| compound | symmetry | method | remark | Er spin moment [μ_B] | experiment |
|---|---|---|---|---|---|
| erbium (Er) | No. 194 | BEEF-vdW | 4f moments left out | 0.00 | ordered moment 9 μB (hcp, for Er, neutron diffraction) |